DFT results

crystal	symmetry	functional	remark	result
PtTa$_{3}$Hf$_{2}$	R$\bar{3}$m, #166	mBEEF	-	DOS near E$_{F}$ (about ±0.2 eV) 0.647 states/eV per atom
Mo3Co	Pm-3n	MS1	-	volume 14 Å^3/atom
Mn2CoGa	F-43m	DFT-LDA	doubtful	DOS near E$_{F}$ (about ±0.2 eV) 0.312 states/eV per atom; average Fermi velocity 1.730 10⁵ m/s; spin polarization ratio near the Fermi energy 67.89 %; largest on-site spin moment 2.208 μ_B
TiAl$_{2}$BaO$_{6}$	R$\bar{3}$, #148	HSE	doubtful: it includes the strain energy of another functional's geometry	formation energy per atom -3.1 eV atom⁻¹